Computed values

[r²SCAN+rVV10] Si(111) with one H bonded to every outermost Si atom, etch step (*Si)SiCl3 + HCl(g) → *SiH + SiCl4(g) (HCl breaking the last Si-Si back bond; once the site has reacted with 2 HCl), in-plane supercell area: 1.15 nm2 (remark: not checked against measurements): adsorption energy before reaction (negative if bound) = -0.18 eV, reaction energy (from the separated reactants to the separated products, at the best site found) = -1.32 eV
[RPBE//r²SCAN+rVV10] α-cristobalite SiO2(101) with a single-silanol surface concentration of 4.9 × 10¹⁴ cm⁻², reaction O-H* + TiI4 → O-TiI3* + HI (first ligand exchange), computational cell spanning 1.63 nm^2 (remark: not checked against measurements): adsorption energy before reaction (negative if bound) = 0.44 eV, reaction energy (from the separated reactants to the separated products) = 0.30 eV, reaction energy (from the separated reactants to the separated products, at the best site found) = 0.20 eV, reaction energy (from the separated reactants to the adsorbed products, before desorption) = 0.31 eV, desorption energy of the gaseous product = -0.01 eV